DFT results

| Compound | Symmetry | System | Functional | Result |
|---|---|---|---|---|
| Al0.754Ga0.246P | F-43m | random alloy | HSE | conduction band edge near k = (0.85, 0, 0) relative to the VBM 2.40 eV |
| Ta0.5Nb0.5ON | P21/c | random-alloy phase | HSE | bandgap to the zone-center conduction band edge 3.03 eV; conduction band edge near k = (0.42, 0.15, 0.4) relative to the VBM 3.26 eV |
| As2S1.875Se1.125 | P21/c | random-alloy phase | HSE | bandgap to the zone-center conduction band edge 2.41 eV; conduction band edge near k = (0.23, 0.31, −0.28) relative to the VBM 2.45 eV |
| Ti0.625Hf0.375O2 | Pbca | random-alloy phase | HSE | conduction band edge near k = (0.32, 0.04, 0) relative to the VBM 4.37 eV |
| Sr0.75Ba0.25WO4 | I41/a | random-alloy phase | HSE | bandgap to the lowest conduction state at the zone-edge wave vector (0, 0, 1) 6.22 eV; conduction band edge near k = (0.36, 0.54, 0) relative to the VBM 6.32 eV; conduction band edge near k = (0.3, 0.06, 1) relative to the VBM 6.42 eV |
| Bi1.5Sb0.5S3 | Pnma | random alloy | HSE | bandgap to the lowest conduction state at the zone-edge wave vector (0, 0, 0.5) 2.05 eV; conduction band edge near k = (0, 0.26, 0) relative to the VBM 2.08 eV |
| Y0.238La0.762OF | P4/nmm | random alloy | HSE | conduction band edge near k = (0.37, 0.37, 0) relative to the VBM 6.43 eV; conduction band edge near k = (0.35, 0.35, 0.5) relative to the VBM 6.45 eV; conduction band edge near k = (0.43, 0.43, 0.5) relative to the VBM 6.48 eV; bandgap to the zone-center conduction band edge 6.56 eV; conduction band edge near k = (0, 0, 0.17) relative to the VBM 6.60 eV; conduction band edge near k = (0.42, 0, 0) relative to the VBM 6.66 eV |
| GeS0.104Se0.896 | Pnma | random-alloy phase | HSE | conduction band edge near k = (0, 0.36, 0) relative to the VBM 1.46 eV; conduction band edge near k = (0, 0.38, 0.22) relative to the VBM 1.49 eV; conduction band edge near k = (0, 0.48, 0.09) relative to the VBM 1.50 eV |
| La0.25Y0.75NbO4 | C2/c | random-alloy phase | HSE | conduction band edge near k = (0.11, 0.01, 0.38) relative to the VBM 5.28 eV; conduction band edge near k = (0.01, 0, 0.31) relative to the VBM 5.37 eV; conduction band edge near k = (0.8, 0, −0.34) relative to the VBM 5.50 eV |
| HfS1.872O0.128 | P-3m1 | random-alloy phase | HSE | energy gap Eg (VBM → CB at M) 2.13 eV; conduction band edge near k = (0, 0.29, 0.26) relative to the VBM 2.39 eV |
| Mo0.487W0.513S2 | R3m | random-alloy phase | HSE | conduction band edge near k = (0.18, 0.18, 0) relative to the VBM 1.54 eV |
| GaP0.5As0.5 | P63mc | random-alloy phase | HSE | conduction band edge near k = (0.45, 0, 0.33) relative to the VBM 1.95 eV; energy gap Eg (VBM → CB at M) 2.04 eV |
| Cu2Cd0.333Zn0.667GeSe4 | I-42m | random-alloy phase | HSE | bandgap to the lowest conduction state at the zone-edge wave vector (0.5, 0.5, 0) 1.12 eV |
| GaP0.625As0.375 | P63mc | random-alloy phase | HSE | conduction band edge near k = (0.45, 0, 0.33) relative to the VBM 2.01 eV; energy gap Eg (VBM → CB at M) 2.08 eV |
| HfS1.778Se0.222 | P-3m1 | random alloy | HSE | energy gap Eg (VBM → CB at M) 1.87 eV; conduction band edge near k = (0, 0.29, 0.26) relative to the VBM 2.11 eV |
| SrW0.5Mo0.5O4 | I41/a | random-alloy phase | HSE | conduction band edge near k = (0.36, 0.54, 0) relative to the VBM 5.61 eV |
| WS1.485Te0.515 | R3m | random-alloy phase | HSE | conduction band edge near k = (0.33, 0.33, 0.5) relative to the VBM 1.66 eV; conduction band edge near k = (0.33, 0.33, 0) relative to the VBM 1.70 eV |
| ScV0.75P0.25O4 | I41/amd | random alloy | HSE | conduction band edge near k = (0, 0, 0.16) relative to the VBM 4.45 eV |
| MoS1.879Te0.121 | R3m | random-alloy phase | HSE | conduction band edge near k = (0.34, 0.33, 0.5) relative to the VBM 1.46 eV; conduction band edge near k = (0.18, 0.18, 0) relative to the VBM 1.49 eV |
| GaSe0.104S0.896 | P63/mmc | random-alloy phase | HSE | band gap from the valence band maximum to the conduction band edge at K 2.48 eV |
| ZnSnSbAs | I-42d | random-alloy phase | HSE | bandgap to the lowest conduction state at the zone-edge wave vector (0.5, 0.5, 0) 0.92 eV |
| Cu2ZnSi0.75Sn0.25S4 | Pmn21 | random-alloy phase | HSE | conduction band edge near k = (0, 0, 0.4) relative to the VBM 2.41 eV |
| RuSi0.25Ge0.75 | P213 | random-alloy phase | HSE | conduction band edge near k = (0.33, 0.1, 0) relative to the VBM 0.64 eV; conduction band edge near k = (0.3, 0.22, 0) relative to the VBM 0.64 eV |
| MoSe1.273Te0.727 | R3m | random alloy | HSE | conduction band edge near k = (0.33, 0.33, 0.25) relative to the VBM 1.49 eV |